Computed values

Within HSE06, a neutral vacant germanium site (Va_Ge) (next to 6 Pt and 1 Ru) in orthorhombic NiPt4RuGe4 in Amm2, No. 38 (30-atom cell) is found to have a density of states within about 0.4 eV of the Fermi level of 0.354 states/eV per atom. trigonal HfCu2P2 (0001) in P-3m1, No. 164 (12.1 Å film) was studied in HSE06, where its density of states within about 0.2 eV of the Fermi level equals 0.108 states/eV per atom. A neutral vacant iodine site (Va_I) (site 1 of 3) in monoclinic ordered MgBr0.5I1.5 in Pm, No. 6 (24-atom cell, from the pure elements) was studied in MACE-MPA-0+D3(BJ) (machine-learned potential), where its formation energy equals 2.70 eV. A rhenium-for-platinum substitution (Re_Pt) in rhombohedral PtTe in R-3m, No. 166 (1 in 14) was studied in r2SCAN+rVV10, where its density of states within about 0.4 eV of the Fermi level equals 0.453 states/eV per atom.